Simulation summary

SevenNet-l3i5 (machine-learned potential) predicts that orthorhombic Ni8As6BiSb (space group Fmm2) (ε_[001] = -3%, uniaxial) has a V/N of 15.5 Å³/atom.
DFT (PBEsol) gives cubic aluminum gallium phosphide AlGa3P4 (space group P-43m) a hole effective mass mh* harmonically averaged over directions of 0.243 m_0.
DFT (PBE) gives monoclinic magnesium cadmium zinc sulfide Mg3CdZn2S6 (space group Pm) an electron effective mass of 0.20 m_0.
DFT (PBE) gives cubic germanium antimonide (space group F-43m) a DOS(EF) of 1.150 states/eV per atom and a mean Fermi speed of 4.363 10⁵ m/s.